Compound	Space group	Case	Functional	Remark	Average electron effective mass [m₀]	observed
geikielite (magnesium metatitanate)	R-3, #148	in the unit cell of MgGeO3	LDA	doubtful	3.26	-
cubic boron monoarsenide	-	(001) in-plane biaxial strain of +3%	PBEsol	-	0.30	-
tetragonal lead titanium oxide	P4mm, #99	-	GLLB-SC	doubtful	1.06	-
w-boron nitride	-	-	PBE	-	0.42	-
zinc-blende ZnSe	F-43m	+2% uniaxial strain along [001], other dimensions held	LDA	-	0.08	unstrained ZnSe (F-43m): electron mass 0.16 m_e (zone-centre band edge, estimated for 0 K)
zinc-blende cadmium(II) sulfide	F-43m, #216	-	PBEsol	-	0.11	CdS (wurtzite, P63mc): electron mass 0.208 m_e
aluminium nitride	-	(0001) in-plane biaxial strain of +2%	LAK	-	0.31	-
zinc-blende ZnS	F-43m, #216	-	TPSS	-	0.18	electron mass 0.3 m_e (zincblende, 298 K)
3C-SiC	F-43m	-	LDA	-	0.28	electron mass 0.32 m_e (3C, conductivity)
MgZn2Te3	I-4m2, #119	-	PBEsol	-	0.11	-
zinc(II) oxide	-	(0001) in-plane biaxial strain of +3.6%	r²SCAN	-	0.18	unstrained ZnO (P63mc): electron mass 0.27 m_e (mean value)
InAlO3	R3m, #160	(0001) in-plane biaxial strain of +1.2%	PBE	-	0.25	-
CdInGaTe4	I-4, #82	-	LDA	-	0.08	-
rock-salt strontium monotelluride	-	under biaxial strain of +2.4% in the (110) plane, other dimensions fixed	PBE	doubtful	0.37	-
rock-salt calcium sulphide	-	(001) in-plane biaxial strain of -1.5%	GLLB-SC	doubtful	0.43	-
GaAlN2	R3m, #160	(0001) in-plane biaxial strain of +0.8%	PBEsol	-	0.22	-
HfSiC2	P3m1, #156	under uniaxial strain of -1.6% in the [1-100] direction	PBEsol	-	0.35	-
ceria (cerium(IV) oxide)	-	under uniaxial strain of +2% in the [111] direction	LAK	doubtful	3.74	-
SrMg2Sb2	P-3m1	-	LDA	-	0.29	-
SrCaZnN2	Cmcm, #63	-	LDA	doubtful	1.36	-
Ga2AlPAs2	I-4m2, #119	-	PBE+D2	-	0.09	-
cubic perovskite caesium calcium bromide	Pm-3m, #221	-	SCAN	-	0.34	-
Cs3Br2Cl	P-3m1, #164	-	LDA	-	0.51	-
KNa2CuO2	I4mm, #107	-	LDA	-	0.73	-
GaAlP2	P-4m2, #115	-	r²SCAN	doubtful	0.34	-
CaGaGeH	P3m1	-	PBEsol	doubtful: the gap is so narrow that the bands may be inverted	0.22	-
zinc-blende beryllium selenide	F-43m, #216	-	GLLB-SC	-	0.35	-
ScAlN2	R-3m	+1.6% biaxial strain in the (0001) plane	WC	-	0.36	-
TlSe-type thallium indium sulfide	-	-	PBEsol	-	0.37	-
ScInN2	P4/nmm, #129	-	r²SCAN	-	0.35	-
Tl3TaO4	I-43m, #217	-	r²SCAN	-	0.45	-
Ca2ZnAs2	I4/mmm, #139	-	r²SCAN	-	0.69	-